Calculated properties

| crystal | symmetry | case | functional | quadrupole coupling eQVzz/h of ²⁷Al [MHz] | net spin on the atom (in its Voronoi cell) [electrons] |
|---|---|---|---|---|---|
| AlN | - | defect pair of a Li-for-Al substitution and a S-for-N substitution, charge +1, spin 1, about Cs symmetry, nucleus: Al with 4 N at 1.88 to 1.90 Å, 4.62 Å from the atom with the most spin, mean of 2 alike | DD-PBE0 on HSE06 geometries | -2.05 | 0.003 |
| α-Al2O3 | R-3c | Mo on Al's site, charge -1, spin 1, about C3 symmetry, nucleus: Al with 6 O at 1.88 to 2.00 Å, 2.53 Å from the atom with the most spin | DD-PBE0 on HSE06 geometries | -0.38 | -0.006 |